With r2SCAN meta-GGA, we obtain for NaPrSnO₄ (Pmc2₁, orthorhombic) a formation energy of -2.47 eV per atom.

With r2SCAN meta-GGA, we obtain for L21 Co₂MnGe a magnetic moment of 1.25 μB per atom. Measurements on Co2MnGe (Fm-3m) find a saturation moment per atom of 1.27 μB (low temperature compared to Tc, SQUID magnetometry).

Calculations on CrPSe3 (P-1) with r2SCAN+rVV10 yield a volume of 22.2 Å³ per atom.

Calculations on KBa₂Ta₃O₁₀ (I4mm, tetragonal) with HSE06 hybrid DFT yield a calculated least direct gap of 3.96 eV.

Calculations on GdPd2O4 (I41/a) with r2SCAN meta-GGA (remark: the magnetic order is undecided) yield a largest atomic moment of 6.88 μB, a magnetisation of 0.00 T, a size of the spin polarisation at Fermi level of 0.0 % and a lead of parallel spins over the best other order of -1 meV per magnetic atom.

Calculations on Mn3Zn3SiAs2 (Amm2) with r2SCAN meta-GGA yield a largest atomic moment of 4.03 μB, a magnetisation of 0.30 T, a size of the spin polarisation at Fermi level of 32 % and a lead of parallel spins over the best other order of -73 meV per magnetic atom.

Calculations on CsH₄F₅ (Fdd2, orthorhombic) with r2SCAN meta-GGA (remark: without LO-TO splitting) yield a highest zone-center phonon of 3454 cm⁻¹.

With r2SCAN meta-GGA, we obtain for Na₂BiO₃ (C2, monoclinic) a volume of 13.8 Å³ per atom.